DFT results

hexagonal KAuTe (P63/mmc), As atom occupying a Te lattice site, substitution level 1/8 by HSE06 hybrid DFT (remark: doubtful) → total magnetic moment per cell 0.000 μB, largest local magnetic moment (spin contribution) 0.000 μB
corundum-type In2O3 (R-3c), Bi substituting for In, 1 in 16 by DD-r2SCANH → computed largest eigenvalue gap in the neighborhood of the Fermi level 2.729 eV, computed highest occupied to lowest unoccupied eigenvalue gap 2.729 eV [measured: undoped In2O3 (corundum (α), R-3c): optical gap 3.7 eV]
tetragonal ZrAu (P4/nmm), (110) slab, slab thickness = 12.4 Å by HSE06 hybrid DFT → vacuum work function 4.30 eV
tetragonal Ta5W4Cu (P4/mmm), (101) slab, slab thickness = 12.6 Å by DFT (PBEsol) → surface formation energy 3.53 J/m2